- low-density a-InGaZnO4 model with ρ = 5.53 g·cm⁻³, Ga atom (bonded to 4 O and 1 H; to 5 O without the defect; 1.71 Å from the defect) at an O vacancy holding one H (charge -1; as H on metal; the missing O was bonded to 1 In, 1 Ga and 2 Zn; nearest metals Zn at 1.9 Å, Ga at 1.9 Å, In at 2.3 Å, Zn at 2.4 Å and Ga at 3.5 Å): DFT-r2SCAN (remark: not checked against measurements; a learned potential made the glass; it may ionize in a larger cell; metals trap two of the electrons, and in HSE06 such forms are almost never as stable as charge +1; without the cell's charged background, about 0.2 eV higher per unit of positive charge; with the core hole its sign may differ) Ga 1s XPS binding energy shift (initial-state approximation) referenced to the mean of all Ga sites in the defect-free film -0.03 eV, initial-state Ga 1s core-level binding energy shift relative to the same atom in the defect-free structure -0.11 eV